Calculated properties

4H-SiC (space group P63mc, hexagonal), substitutional chlorine impurity at the carbon site neighboring a substitutional gallium impurity at the silicon site (Cl_C–Ga_Si), 4H stacking, q = +2, on lattice sites C (4 × Si, d = 1.89 Å) and Si (4 × C, d = 1.89–1.90 Å); DFT (r2SCAN) (remark: such values missed their lab check); mean initial-state C 1s binding energy shift of 3 atoms at 2.4 Å from the defect centre, relative to the pristine crystal: 0.47 eV; mean initial-state Si 2p binding energy shift of 2 atoms at 2.8 Å from the defect centre, relative to the pristine crystal: 1.67 eV; initial-state Si 2p core-level binding energy shift relative to the pristine crystal for an atom 2.9 Å from the defect center: 1.73 eV; mean initial-state C 1s binding energy shift of 5 atoms at 3.3 Å from the defect centre, relative to the pristine crystal: 1.02 eV; mean initial-state Si 2p binding energy shift of 2 atoms at 3.6 Å from the defect centre, relative to the pristine crystal: 0.46 eV; mean initial-state Si 2p binding energy shift of 2 atoms at 3.8 Å from the defect centre, relative to the pristine crystal: 0.48 eV